First-principles data

[PBEsol] InAl2P2Bi (space group I-4m2): hole mass (harmonic mean over directions) = 0.108 m_e, shear modulus (Hill average) = 32.20 GPa, Young's modulus (Hill average) = 82.49 GPa, elastic constant C11 = 115.1 GPa, elastic constant C12 = 25.92 GPa
[MS0] Br4 Fr2 I1 Sb1 (space group No. 107) (remark: doubtful): hole mass (harmonic mean over directions) = 2.824 m_e
[r2SCAN] Ba1 Cd1 F2 H2 O2 (space group No. 6) (remark: doubtful): hole mass (harmonic mean over directions) = 4.349 m_e
[revTPSS] ordered AlAs0.8Sb0.2 (space group No. 160): hole mass (harmonic mean over directions) = 0.286 m_e
[BEEF-vdW] O1 S1 Zn2 (space group No. 122): hole mass (harmonic mean over directions) = 0.439 m_e
[r2SCAN] ordered LiGeAs0.25P0.75 (space group No. 160): hole mass (harmonic mean over directions) = 0.435 m_e, highest zone-centre vibration of the computed cell = 365.5 cm⁻¹
[AM05] Ba-Mg-Bi compound Ba2MgBi2 (space group No. 36): hole mass (harmonic mean over directions) = 0.173 m_e
[PBEsol] F1 O2 Pb1 Sb1 (space group No. 11) (remark: doubtful): hole mass (harmonic mean over directions) = 1.387 m_e
[MGGAC] strontium hafnium telluride (Sr2HfTe4) (space group No. 55): hole mass (harmonic mean over directions) = 0.457 m_e
[r²SCAN-L] As1 Ba2 O6 Sb1 (space group No. 225): hole mass (harmonic mean over directions) = 0.587 m_e
[r2SCAN] potassium magnesium lead phosphide (K2Mg3PbP4) (space group No. 21) (remark: doubtful): hole mass (harmonic mean over directions) = 0.688 m_e
[mBJ] ordered In0.2Ga0.2Al0.6N (space group No. 160): hole mass (harmonic mean over directions) = 0.884 m_e